Crystal	Symmetry	Case	Method	Remark	Result
HBr on GaAs(110) where each outermost Ga holds one OH and each outermost As holds one H	-	adsorbed without dissociation, 0.74/nm²	ωB97M-V//r²SCAN+rVV10	not checked against measurements; the surface is metastable, as it has a lower form; at best metastable, as a reacted form is lower in r2SCAN+rVV10	adsorption energy (negative if bound) -0.27 eV
monoclinic HfO2	P21/c	Ba on Hf's site next to Nb on Hf's site, charge 0, spin 1/2, about C1 symmetry, nucleus: Hf with 7 O at 2.00 to 2.77 Å, 2.77 Å from the atom with the most spin	HSE	this charge is never the stable one; the isotropic part lacks core polarization	principal ¹⁷⁷Hf hyperfine value (smallest in size) -14.2 MHz; principal ¹⁷⁷Hf hyperfine value (middle in size) -15.1 MHz; principal ¹⁷⁷Hf hyperfine value (largest in size) -15.4 MHz